Simulation summary

Formula, Symmetry, System, Functional, Remark, Result
rhombohedral Sn2SbCl, "R-3m, rhombohedral", -, DFT-PBE, -, computed gap between filled and empty levels 0.000 eV
triclinic BiSb3Te6, "P1, triclinic", "iodine at the tellurium position (site 3 of 6), 1 out of 18", DFT-PBE, -, computed gap between filled and empty levels 0.000 eV
rhombohedral Co3IrSi4, "R3, rhombohedral", "gallium at the silicon position (next to 6 Co, 1 Ir and 6 Si), 1 out of 16", optB88-vdW+U, -, computed gap between filled and empty levels 0.000 eV
trigonal Sn2PtSSe5, "P3m1, trigonal", "iodine at the sulfur position, 1 out of 4", DFT (LDA), -, computed gap between filled and empty levels 0.000 eV
rhombohedral ordered GaP0.25As0.75, "R3m, rhombohedral", "tin at the arsenic position (site 1 of 3), 1 out of 12", DFT-PBEsol, "doubtful: the moment doesn't fit the electron count, so bands are partly filled on this k-mesh", computed gap between filled and empty levels 0.000 eV
rhombohedral ordered In0.4Al0.6As, "R3m, rhombohedral", "germanium at the aluminum position (site 3 of 3), x_Ge = 16.7%", DFT-r2SCAN, -, computed gap between filled and empty levels 0.000 eV
monoclinic ordered TaAs0.75P0.25, "C2, monoclinic", -, DFT-r2SCAN, -, computed gap between filled and empty levels 0.000 eV
SnGeSSe3, P3m1, "neutral Se-on-Sn antisite, 24-atom cell", PBE+D3(BJ), -, computed gap between filled and empty levels 0.000 eV
Si6Ge5Sn, P3m1, "Mn substituting for Si (site 4 of 6), 1 in 18", DFT (LDA), "doubtful: the moment doesn't fit the electron count, so bands are partly filled on this k-mesh", computed gap between filled and empty levels 0.000 eV
Ba4Zr2HfTiO12, I4mm, "N substituting for O (site 5 of 5), 4.17% N", HSEsol, -, computed gap between filled and empty levels 1.858 eV; net spin moment of the cell 1 μB; largest spin moment on one atom 0.530 μB
Mo3InSe3, P63/m, "Cl substituting for Se, 8.33% Cl", DFT (LDA), -, computed gap between filled and empty levels 0.000 eV
tetragonal In7As6Sb, "I-4m2, tetragonal", "neutral interstitial copper atom, calculated in a cell of 28 atoms", PBE+D3, -, computed gap between filled and empty levels 0.000 eV
orthorhombic In2AlAsSb2, "Imm2, orthorhombic", "selenium at the antimony position (next to 4 In), doped with 25% selenium and biaxially strained by -4.5% in the (001) plane (tetragonal {001})", DFT-r2SCAN, -, computed gap between filled and empty levels 0.000 eV
orthorhombic TaMo2ReS8, "Pmm2, orthorhombic", "neutral native molybdenum interstitial, calculated in a cell of 24 atoms", PBE+D3(BJ), -, computed gap between filled and empty levels 0.000 eV
trigonal ordered In0.75Ga0.25N, "P3m1, trigonal", -, DFT-PBE, -, computed gap between filled and empty levels 0.071 eV
monoclinic Nb6AsP5, "Cm, monoclinic", -, DFT (LDA), -, computed gap between filled and empty levels 0.000 eV
monoclinic SnSi13, "Cm, monoclinic", "neutral tin on the silicon site (site 4 of 13), calculated in a cell of 42 atoms", DFT-PBEsol, -, computed gap between filled and empty levels 0.000 eV
trigonal Hf3SSe5, "P3m1, trigonal", "neutral missing sulfur atom, calculated in a cell of 36 atoms", r2SCAN+D3(BJ), "doubtful: the moment doesn't fit the electron count, so bands are partly filled on this k-mesh", computed gap between filled and empty levels 0.000 eV
orthorhombic ordered Ta0.25Nb0.75N, "Pmm2, orthorhombic", -, DFT (LDA), -, computed gap between filled and empty levels 0.000 eV
LiLa4CuO8, Cmmm, "neutral F interstitial, 28-atom cell", HSEsol, "doubtful: the step to a band edge, which was taken from another method's bands, may not hold here", computed gap between filled and empty levels 0.000 eV
orthorhombic ordered In0.5Ga0.5P0.5As0.5, "Pmm2, orthorhombic", "zinc at the gallium position, doped at 1 in 8, biaxially strained by -1% in the (100) plane (tetragonal {100})", DFT (LDA), -, computed gap between filled and empty levels 0.000 eV
orthorhombic ordered Ge0.25Si0.75, "Pmm2, orthorhombic", "gallium at the silicon position (site 6 of 6), x_Ga = 11.1%", revPBE, -, computed gap between filled and empty levels 0.000 eV
wurtzite indium(III) nitride, "P6_3mc, hexagonal", "cadmium at the indium position, 1 out of 18", HSEsol, -, computed gap between filled and empty levels 0.144 eV; largest spin moment on one atom 0.226 μB
cubic NaBaSrO6Cl, "F-43m, cubic", -, PBE0@PBE, -, computed gap between filled and empty levels 3.740 eV
trigonal ordered Ge0.75Si0.25, "P3m1, trigonal", "neutral missing germanium atom (site 5 of 6), calculated in a cell of 32 atoms", LAK, -, computed gap between filled and empty levels 0.000 eV
orthorhombic zirconium silicon sulfide, "Cmme, orthorhombic", "neutral missing silicon atom, (110)-oriented, in-plane biaxial strain of +1.6%, supercell size 24 atoms", DFT-PBE, -, computed gap between filled and empty levels 0.000 eV
rhombohedral PbSnSSe, "R3m, rhombohedral", "gallium at the tin position, 1 out of 7", DFT-PBEsol, -, computed gap between filled and empty levels 0.000 eV
half-Heusler ScAuSn, -, -, DFT-PBE, -, computed gap between filled and empty levels 0.135 eV
beta-Si3N4, P63/m, "S substituting for N (site 2 of 2), 1 in 16", PBE0@PBE, -, computed gap between filled and empty levels 2.381 eV; net spin moment of the cell 1 μB; largest spin moment on one atom 0.131 μB
trigonal ordered W0.25Mo0.75S1.75Se0.25, "P3m1, trigonal", "rhenium at the molybdenum position (site 3 of 3), x_Re = 16.7%", PBE+D3(BJ), -, computed gap between filled and empty levels 0.000 eV
trigonal ordered Zr0.5Hf0.5S1.5Se0.5, "P3m1, trigonal", "bismuth at the selenium position, 1 out of 4", rev-vdW-DF2, -, computed gap between filled and empty levels 0.000 eV
Sn2Si4C3Ge3, P3m1, -, DFT-PBEsol, -, computed gap between filled and empty levels 0.000 eV